Computed values

Within r2SCAN + T-matrix and Boltzmann transport, Cu on Al's site in α-Al2O3 (R-3c) (charge -2, Cu relaxed off the site, no free-carrier scattering, 1e20 defects/cm³, averaged over directions) (remark: this method missed its lab check on dopants that give free carriers; the defect's scattering is probably a little low; may not be converged in the phonon mesh) is found to have a kL (T = 200 K) of 45.5 W m⁻¹ K⁻¹, a kL (T = 400 K) of 21.3 W m⁻¹ K⁻¹ and a kL (T = 600 K) of 14.7 W m⁻¹ K⁻¹.
Within transition-state theory on r2SCAN+rVV10, the reaction [C4H9S]* + RuCp2 → C5H5* + [C4H9S]Ru(C5H5) (RuCp2 = bis(cyclopentadienyl)ruthenium) at a full inhibitor layer of butanethiol (bound by BuSH → C4H9S* + ½ H2; 6.1 per nm²), less one molecule per cell, on bare Cu(111) slab (in-plane cell area 1.48 nm², pressure of the gas 10 Pa) (remark: not checked against measurements; from a constrained structure, not a true saddle; the products lie above the transition state; the top may be a constrained point on the way into the layer; with estimated vibrations) is found to have a log10 of the site-normalised net rate (s⁻¹) at 150 °C, parallel reactions not considered of -26.8, a log10 of the site-normalised net rate (s⁻¹) at 250 °C, parallel reactions not considered of -20.5 and a log10 of the site-normalised net rate (s⁻¹) at 350 °C, parallel reactions not considered of -16.7.
the gas-phase dissociation TiMeF3 → TiF3 + CH3 was studied in ωB97M-V//ωB97X-D3(BJ) (remark: not checked against measurements), where its bond dissociation energy at 0 K equals 2.38 eV.
Within GGA-PBEsol, CaZrO3 perovskite (-2% biaxial strain in the (110) film plane, Pnma symmetry) (remark: not checked against measurements) is found to have a lowest Γ-point optical phonon frequency (20-atom cell, no LO-TO splitting) of 98 cm⁻¹ and a frequency of the hardest optical Γ mode in the 20-atom cell with no LO-TO correction of 770 cm⁻¹.
Within r²SCAN, the O_i-O_i complex in diamond-cubic germanium (Fd-3m, #227) (at the measured lattice, charge 0, Cs symmetry, atom: the other of the defect's two O, with 2 Ge as neighbours) is found to have a largest eigenvalue of the on-site force-constant matrix (all other atoms held fixed) of 32.9 eV/Å², an on-site force constant along the intermediate principal axis (all other atoms fixed) of 12.7 eV/Å² and a minimum principal value of the onsite force-constant tensor Φii (all other atoms clamped) of 1.42 eV/Å².
Within transition-state theory on PBEsol with r2SCAN+rVV10's prefactor, one Mo adatom on the Ru(0001) surface biaxially compressed by 1.5% (remark: not checked against measurements) is found to have a site-to-site jump frequency per path along the easiest direction at 25 °C of 420 s⁻¹, a site-to-site jump frequency per path along the easiest direction at 100 °C of 40000 s⁻¹, a site-to-site jump frequency per path along the easiest direction at 250 °C of 7.2e+06 s⁻¹ and a site-to-site jump frequency per path along the easiest direction at 400 °C of 1.3e+08 s⁻¹.
An ordered monolayer of the thiol C8H18S (R-SH → RS* + ½ H2, R = octyl) on unmodified iridium (111) was studied in optB88-vdW on rev-vdW-DF2 geometries (remark: not checked against measurements; a thicker slab probably binds a little more strongly; a small difference, which magnifies errors), where its grafting energy per additional molecule between grafting densities of 3.93 and 4.49 nm⁻² (negative = favourable) equals -2.1 eV and its grafting energy per additional molecule between grafting densities of 4.49 and 5.24 nm⁻² (negative = favourable) equals -1.4 eV.
Within transition-state theory on HSE06-D3(BJ)//r2SCAN+rVV10, the reaction O-SiH2(NEt2)* + H → O-SiH2(NEtCHMe)* + H2 (hydrogen abstraction by a radical; following O-H* + SiH2(NEt2)2 → O-SiH2(NEt2)* + HNEt2; the grafted Si is bonded to one O of the surface) on (101)-oriented alpha-cristobalite SiO2 with a silanol number of 4.9 OH/nm2 (all single silanols) (in-plane supercell area of 1.63 nm²) (remark: not checked against measurements) is found to have a lg(r/s⁻¹) per vacant site for reaction from the gas phase at 100 °C and 1 Torr of 4.8, a lg(r/s⁻¹) per vacant site for reaction from the gas phase at 200 °C and 1 Torr of 4.9, a lg(r/s⁻¹) per vacant site for reaction from the gas phase at 300 °C and 1 Torr of 4.9 and a lg(r/s⁻¹) per vacant site for reaction from the gas phase at 400 °C and 1 Torr of 5.0.
Within PBE0-D3(BJ)//ωB97X-D3(BJ), the gas-phase dissociative electron attachment e⁻ + GeMe(OH) → GeMe⁻ + OH (remark: not checked against measurements) is found to have a thermochemical reaction threshold ΔE(0 K) of 3.42 eV.
The reaction Si2H6(g) → Si2H5* + H* (dissociative adsorption) at the two atoms of one dimer (bare Ge and bare Ge) on clean Si(001)-(2×1) with the top three layers replaced by Ge (A = 2.36 nm² per surface cell) was studied in r2SCAN+rVV10, where its d_Si-Ge (new bond, final state) equals 2.38 Å and its d_H-Ge (new bond, final state) equals 1.54 Å.
Within r2SCAN+rVV10, the reaction Si-O + HF → Si-F + H-O of one molecule with one Si-O bond in CH2-bridged OSG (SiCOH) with CH2 at 25% of the bridging sites (modeled as Si32C16O48H32) (one 1.62 Å bond taken as typical, in a 144° Si–O–Si linkage with 4 O on the attacked Si and 2 Si on the leaving-group O, once the product has formed) (remark: the glass is a bond-switching model) is found to have an atoms-in-molecules (AIM) charge on the Si undergoing attack of 3.29 e, a Bader charge on the leaving O atom of -1.49 e, a Bader charge q of the F from the incoming molecule of -0.86 e and a Bader charge on the transferred H atom of 0.67 e.
Within a collision-limit estimate on ωB97M(2)//PBE0-D3(BJ), the gas-phase reaction B(CH2Ph)Cl2 → BCl2 + CH2Ph (remark: not checked against measurements) is found to have a log10 of the upper limit to the high-pressure-limit rate constant (s⁻¹) at 200 °C of -23.9, a log10 of the upper limit to the high-pressure-limit rate constant (s⁻¹) at 300 °C of -16.2 and a log10 of the upper limit to the high-pressure-limit rate constant (s⁻¹) at 400 °C of -10.9.